Formula; Symmetry; System; Theory; Result
Zn₂CdSe₂Te (112̄0); P3m1; 4.2 Å film; hybrid DFT (HSE06); surface energy 0.22 J/m2
Be17Hf2; R-3m; Ta substituting for Hf, 1 in 4; WC; density of states within about 0.4 eV of the Fermi level 0.159 states/eV per atom